Simulation summary

Within DFT-r2SCAN, TaNbMo2 [P4/mmm] is found to have a Ta 5d partial density of states at the Fermi level per eV per Ta atom of 0.36, a Nb 4d partial density of states at the Fermi level per eV per Nb atom of 0.35 and a Mo 4d partial density of states at the Fermi level per eV per Mo atom of 0.52.
Within r2SCAN+rVV10, Ba2Mg3Bi4 [Cmce] is found to have a Ba 5d partial density of states at the Fermi level per eV per Ba atom of 0.13, a Bi 6s partial density of states at the Fermi level per eV per Bi atom of 0.011 and a Bi 6p partial density of states at the Fermi level per eV per Bi atom of 0.43.
Within DFT-r2SCAN, Mg16PdAl12 [Cm] is found to have a Pd 4d partial density of states at the Fermi level per eV per Pd atom of 0.15 and an Al 3p partial density of states at the Fermi level per eV per Al atom of 0.31.
Within DFT-r2SCAN, osmium diselenide [Pa-3] is found to have an Os 5d partial density of states at the Fermi level per eV per Os atom of 0.040 and a Se 4p partial density of states at the Fermi level per eV per Se atom of 0.005.
Within DFT-r2SCAN, Ni13Ga3Ge6 [P3121] is found to have a Ni 3d partial density of states at the Fermi level per eV per Ni atom of 0.49, a Ga 4s partial density of states at the Fermi level per eV per Ga atom of 0.032, a Ga 4p partial density of states at the Fermi level per eV per Ga atom of 0.19, a Ge 4s partial density of states at the Fermi level per eV per Ge atom of 0.043 and a Ge 4p partial density of states at the Fermi level per eV per Ge atom of 0.23.
CaLaPd5Ge2 [P4/mmm] was studied in DFT-r2SCAN, where its Ca 3d partial density of states at the Fermi level per eV per Ca atom equals 0.37, its La 5d partial density of states at the Fermi level per eV per La atom equals 0.28, its La 4f partial density of states at the Fermi level per eV per La atom equals 0.041, its Pd 4d partial density of states at the Fermi level per eV per Pd atom equals 0.20, its Ge 4s partial density of states at the Fermi level per eV per Ge atom equals 0.031 and its Ge 4p partial density of states at the Fermi level per eV per Ge atom equals 0.57.
Within DFT-r2SCAN, Ti5Zn2C3 [R-3m] is found to have a Ti 3d partial density of states at the Fermi level per eV per Ti atom of 0.61, a Zn 3d partial density of states at the Fermi level per eV per Zn atom of 0.014 and a C 2p partial density of states at the Fermi level per eV per C atom of 0.062.
Within r2SCAN+rVV10, GeTaSe4 [C2/m] is found to have a Ge 4s partial density of states at the Fermi level per eV per Ge atom of 0.28, a Ge 4p partial density of states at the Fermi level per eV per Ge atom of 0.043, a Ta 5d partial density of states at the Fermi level per eV per Ta atom of 0.79 and a Se 4p partial density of states at the Fermi level per eV per Se atom of 0.21.